Simulation summary

r2SCAN run on ZnHgMgS3 [P3m1, no. 156], Mg(i) (q = 0), 48 atoms per supercell finished: greatest distance moved by any host atom = 3.017 angstrom